Q: What does r²SCAN give for MgPdAu2 (P4/mmm)?
A: The field gradient Vzz (Au) is -13.0 ×10²¹ V/m², the field gradient's asymmetry (Au) is 0.67, the quadrupole coupling size (Au) is 172 MHz and the highest NQR line (Au) is 92.0 MHz.

Task: estimate the HSE06 result for Ni3VSe3S (R3m).
Answer: calculated least direct gap 1.39 eV

Q: What does r2SCAN+SOC give for ZrCoNiSi2 (I-4m2)?
A: The orbital moments (spins along c, Zr) is 0.004 μB, the orbital moments (spins along c, Ni) is 0.014 μB, the orbital moments (spins along a, Zr) is 0.006 μB and the orbital moments (spins along a, Co) is 0.037 μB.

Task: estimate the r2SCAN+SOC result for SrRh2Cu4 (I4/mmm).
Answer: orbital moments (spins along c, Rh) 0.035 μB and orbital moments (spins along a, Rh) 0.071 μB

Task: estimate the r2SCAN+SOC result for YHf2Co9 (R-3m).
Answer: orbital moments (spins along c, Y) -0.024 μB, orbital moments (spins along c, Hf) -0.048 μB, orbital moments (spins along a, Y) -0.017 μB and orbital moments (spins along a, Hf) -0.038 μB

Task: estimate the r²SCAN result for Ca2AuAl7 (P-4m2).
Answer: quadrupole coupling size (Au) 141 MHz and highest NQR line (Au) 70.6 MHz

Task: estimate the r²SCAN result for AcPtAl2Ge (I4mm).
Answer: field gradient Vzz (Pt) -1.40 ×10²¹ V/m² and field gradient's asymmetry (Pt) 0.00

Q: What does r2SCAN+U give for CsEuF3 (Pm-3m)?
A: The Curie temperature is 2.1 K, the mean field temperature is 2.9 K, the Curie Weiss temperature is 2.9 K, the magnon bandwidth is 0.42 meV, the spin wave stiffness is 0.86 meV Å² and the exchange stiffness is 0.02 pJ/m.
Experimentally, it has a Curie-Weiss temperature of -5 K.

Q: What does HSE06 give for K3PbCe3S8 (R-3m)?
A: The sizes of the largest moments within atomic spheres (Ce) is 0.99 μB.

Task: estimate the r²SCAN result for recoil-free γ-ray resonance absorption by gold-197 in Ag2AuF (P4/mmm).
Answer: quadrupole splitting (Au) 0.71 mm/s, field gradient Vzz (Au) 6.68 ×10²¹ V/m² and field gradient's asymmetry (Au) 0.00

Q: What does r²SCAN give for CePtAl5 (P4/mmm)?
A: The field gradient Vzz (Pt) is -3.07 ×10²¹ V/m² and the field gradient's asymmetry (Pt) is 0.00.

Q: What does r2SCAN+rVV10 shifted to the HSE06 gap give for CsTlRhCl6 (P312)?
A: The refractive index at 589 nm is 0.81 and the direct absorption at 589 nm is 11 per μm.

Task: estimate the r²SCAN result for VNiIr2 (R-3m).
Answer: Curie Weiss temperature 68 K

Q: What does HSE06 give for Sr5TaN4F2 (Amm2)?
A: The calculated band gap is 1.01 eV.

Task: estimate the r2SCAN+SOC result for ScTiZnGa (F-43m).
Answer: orbital moments (spins along c, Ti) -0.019 μB

Q: What does r2SCAN+rVV10 with HSE06 band edges give for the Cu2MgSiSe4(010)/BiS2(10-1) heterojunction (remark: this method missed its lab check)?
A: The conduction offset (film less substrate) is 1.39 eV.

Q: What does DD-RSH-CAM give for a S monovacancy in Cu2Al2Te3S (C2)?
A: The transition level above valence band (0/-1) is 1.58 eV, the transition level below conduction band (0/-1) is 0.89 eV, the transition level above valence band (-1/-2) is 1.96 eV and the transition level below conduction band (-1/-2) is 0.51 eV.

Task: estimate the r²SCAN result for cubic CoSe2 (Pa-3).
Answer: lowest plasmon 21.59 eV

Task: estimate the r2SCAN with HSE06 band edges result for interstitial Ca in calcium orthostannate (Pbam) (at the chemical potential limit most favorable to the defect) (remark: further charges may be stable).
Answer: formation energy with Fermi level at valence band top (charge +1) 1.66 eV

Task: estimate the r2SCAN+rVV10 with HSE06 band edges result for ZnSb(100) covered by AlB2-type YSi2(10-10) (remark: this method failed a lab check: a barrier's change between two metals on one substrate).
Answer: hole barrier 0.03 eV

Q: What does r2SCAN+rVV10 give for Cd(0001) on Al2O3(100) (β-gallia structure)?
A: The spacing is 3.13 Å.

Task: estimate the r²SCAN result for LaIrAl (Pnma).
Answer: field gradient Vzz (Ir) 19.8 ×10²¹ V/m² and field gradient's asymmetry (Ir) 0.06

Task: estimate the r2SCAN+SOC result for Na2ScCrS4 (P2/m).
Answer: orbital moments (spins along b, Cr) -0.017 μB and orbital moments (spins along [0.31 0 1], Cr) -0.018 μB

Task: estimate the r²SCAN result for Li2WO4 (R-3).
Answer: electron Frohlich coupling 8.68

Q: What does r2SCAN+rVV10 give for Fd-3m C(100) on R-3m Tl2O(0001)?
A: The interface dipole is 1.29 eV.

Task: estimate the r²SCAN result for a neutral Nb monovacancy in NiNb3S6 (P6322) (2a site (0, 0, 0), Nb-rich conditions) (remark: ends as Ni on Nb's site, 4.5 Å from a vacancy of Ni).
Answer: change of net moment 1.7 μB

Task: estimate the HSE06+SOC result for holes in MgZr4O9 (C2/m) (remark: The holes are so heavy that they may hop rather than move in bands, which the calculation assumes).
Answer: highest power factor over relaxation time (900 K) 4.9 ×10¹⁰ W/(m K² s)

Q: What does r2SCAN+SOC give for KBaFeO3 (Cmce)?
A: The orbital moments (spins along b, Fe) is 0.016 μB and the orbital moments (spins along a, Fe) is 0.016 μB.

Q: What does r²SCAN give for TiTa(PO4)3 (R3c)?
A: The hole Frohlich coupling is 6.31.

Q: What does r2SCAN+rVV10 with HSE06 band edges give for a bilayer with GeBi2Te4 on top of BiTeCl (remark: unreliable, as it has next to no gap)?
A: The electron barrier from the lower sheet into the upper is 0.986 eV.

Q: What does r2SCAN+rVV10 give for Dy6CoTe2 (P-62m)?
A: The energy above hull is 10 meV/atom.

Task: estimate the r2SCAN with HSE06 band edges result for a C substitutional on O in Y6SeO12 (R-3) (18f site at (0.03, 0.23, 0.4), in equilibrium with the host's decomposition products) (remark: further charges may be stable).
Answer: formation energy with Fermi level at valence band top (charge +4) 1.68 eV